Ni2In3 (01-11)/NbAs (101) stack; r²SCAN+rVV10; work of interfacial separation 1.95 J/m^2; shortest interatomic distance across the interface 2.27 angstrom; contact potential difference -0.182 eV
R-3m PtCoO2(01-12) on Pbam PbZrO3(001); r²SCAN+rVV10 (remark: this method failed a lab check: work of separation); work of interfacial separation 1.98 J/m^2
Rh (111)/Cu2GeTe3 (101) stack; r²SCAN+rVV10; work of interfacial separation 2.50 J/m^2; shortest interatomic distance across the interface 2.36 angstrom; contact potential difference 0.541 eV
Fm-3m KF(100) on Fm-3m BaSe(100); r²SCAN+rVV10; work of interfacial separation 0.325 J/m^2; shortest interatomic distance across the interface 2.81 angstrom; interface dipole Δ -1.33 eV